DFT results

Crystal  Space group  System  Method  Remark  Result
Cs2PdI6 (cesium palladium iodide)  I4/mmm, No. 139  -  HSEsol  -  computed band gap 1.4 eV
MgHg2Se3 (magnesium mercury selenide)  Imm2, No. 44  interstitial copper atom (Cu(i))  r2SCAN+rVV10  -  volume that one added Cu atom takes up 19.0 Å³; change of the cell's net moment with one Cu atom added 0.00 μB
intermetallic Dy2AuZn16  R3m, No. 160  (0001)-oriented surface  r2SCAN  -  surface energy 1.1 J/m2
La2PbTe (lanthanum lead telluride)  P4/mmm, No. 123  -  r2SCAN+rVV10  -  bulk modulus 54 GPa
Al4SbAs3  P-43m, No. 215  -  r2SCAN+rVV10  -  magnetic moment 0.0 μB/atom
Li5GaGe2O8  Pc, No. 7  (013)-oriented surface  r2SCAN  may be polar  surface energy 1.1 J/m2
CdGaSbTe  R3m, No. 160  (11-20)-oriented surface  r2SCAN+rVV10  -  ionization potential 5.1 eV
intermetallic TiMnIr2  P4/mmm, No. 123  (111)-oriented surface  r2SCAN  -  work function 4.8 eV
Ta6RhAu  Pm-3  -  r2SCAN  -  shear modulus 104 GPa; Young's modulus 271 GPa
GdIrIn  P-62m  -  r2SCAN  -  spin polarisation of the current, negative for the minority spin 0.00 %; lowest plasma frequency of any direction 2.05 eV; highest plasma frequency of any direction 3.17 eV; resistivity times mean free path 25.4 10⁻¹⁶ Ω m²; resistivity times mean free path, along the best axis 16.3 10⁻¹⁶ Ω m²; resistivity times mean free path, along the worst axis 35.2 10⁻¹⁶ Ω m²
intermetallic Sc3Fe3InGa8  Pm-3m, No. 221  -  r2SCAN  -  formation energy -0.4 eV/atom
NiGe2  Cmce  -  r2SCAN  -  magnetic moment 0.0 μB/atom
SrGaGe2 (strontium gallium germanide)  P-3m1, No. 164  neutral gallium-site vacancy (VGa)  r2SCAN+rVV10  -  change of the net moment by a vacancy 0.00 μB
intermetallic Y3Au4Ga4  Immm, No. 71  -  r2SCAN  -  magnetic moment 0.0 μB/atom
intermetallic Pt2In3  P-3m1, No. 164  (01-11)-oriented surface  RPBE  on (01−11), next to In and Pt, at a higher saddle than the lowest, with the bond at 1.80 Å  transition-state energy for splitting O2 in RPBE 0.15 eV
RhSiS3  R-3, No. 148  -  r2SCAN+rVV10  -  magnetic moment 0.0 μB/atom